r2SCAN predicts that a polar-face SiO2/4H-SiC structure with one Si atom near the interface replaced by C (0.9 Å into the amorphous SiO2 from interface 2, the C face, (000-1), of 4H-SiC against SiO2, at a site bonded to 1 C + 3 O) (remark: one site in one model; one charge is only metastable; the same calculation in HSE06 missed its lab check) has an E_t − E_v (0/-1), 4H-SiC of 4.48 eV, an E_t − E_v (0/-2), 4H-SiC of 3.95 eV and an E_t − E_v (-1/-2), 4H-SiC of 3.42 eV.